PBEsol run on Li2AuInCl6 (#146) finished: CBM effective mass = 0.46 m₀
r2SCAN run on Hf2GaC (R3m) finished: electronic DOS in a window of about ±0.2 eV centered on the Fermi energy = 0.241 states/eV per atom, mean magnitude of the group velocity on the Fermi surface = 6.427 10⁵ m/s, directionally averaged bare plasma frequency = 4.157 eV, in-plane Drude plasma frequency = 4.950 eV, unscreened plasma frequency along c = 1.685 eV, direction-averaged resistivity scaling figure of merit (ρ0λ) = 20.37 10⁻¹⁶ Ω m²
PET-OMat-S (machine-learned potential) run on BeZn4S3Te2 (#160), +2% (10-10) biaxial strain, out-of-plane dimension fixed (remark: without LO-TO splitting) finished: highest-frequency Γ mode without LO–TO splitting = 468 cm^-1
SevenNet-0 (machine-learned potential) run on In4Al3NP6 (#160) finished: wavenumber of the lowest-lying optical phonon at the Brillouin zone centre (negative if imaginary) = -146.7 cm^-1
PBEsol run on TiNi2Si2 (I4/mmm) finished: wavenumber of the lowest-lying optical phonon at the Brillouin zone centre (negative if imaginary) = 172.9 cm^-1
r2SCAN run on LaRh2B2N (#139) finished: electronic DOS in a window of about ±0.2 eV centered on the Fermi energy = 0.156 states/eV per atom, directionally averaged bare plasma frequency = 4.296 eV, in-plane Drude plasma frequency = 4.209 eV, unscreened plasma frequency along c = 4.466 eV, direction-averaged resistivity scaling figure of merit (ρ0λ) = 20.99 10⁻¹⁶ Ω m², in-plane ρλ product = 21.96 10⁻¹⁶ Ω m²
rigid-ion Morse (force field) run on LiNbO3-type ZnTiO3, uniaxial strain ε = -1.6% along [1-100] finished: V/N = 10 Å^3/atom
PBEsol run on CuAuGa2S4 (#82) (remark: without LO-TO splitting) finished: highest-frequency Γ mode without LO–TO splitting = 359 cm^-1
LDA run on NaLiIn2Te4 (#82) finished: mh* (harmonic average over directions) = 0.378 m₀
TPSS run on LiScPtSn (#216), under biaxial strain of +3% in the (001) plane finished: V/N = 18 Å^3/atom
GLLB-SC run on Hf2N2S (#164), uniaxial strain ε = +1.5% along [0001] finished: calculated bandgap energy = 2.0 eV
PBEsol run on Y2InTaO7 (#40) finished: formation energy = -3.0 eV per atom